First-principles data

We ran PBEsol on C3HfNZr3 (space group Amm2) (remark: doubtful: it includes the strain energy of another functional's geometry) and found that its E_mix (ref. HfZr3N4 and HfZr3C4, both Cmmm) is -37.47 meV/atom.
When C2HfN2Zr3 (space group Cmmm) is calculated with r²SCAN (remark: doubtful: it includes the strain energy of another functional's geometry), the E_mix (ref. HfZr3N4 and HfZr3C4, both Cmmm) is -51.56 meV/atom.